When rhombohedral Mn3PaSe6 [R3] is calculated with r2SCAN, the formation energy per atom is -1.05 eV per atom. We ran r2SCAN+U on huntite-type lanthanum ferroborate and found that its formation energy per atom is -2.50 eV per atom. When tetragonal Cu2GaY5 [I4/mcm] is calculated with r2SCAN, the formation energy per atom is -0.29 eV per atom. We ran r2SCAN on rhombohedral NOZr6 [R-3] and found that its formation energy per atom is -1.28 eV per atom. When tetragonal HfIn6La [P4/mmm] is calculated with r2SCAN, the formation energy per atom is -0.37 eV per atom. When cubic Ni2SnZn [Fm-3m] is calculated with r2SCAN, the formation energy per atom is -0.16 eV per atom. When hexagonal AlCoSc [P-62m] is calculated with r2SCAN, the formation energy per atom is -0.41 eV per atom. When monoclinic BaCsCuF6 [C2/m] is calculated with r2SCAN, the formation energy per atom is -2.84 eV per atom.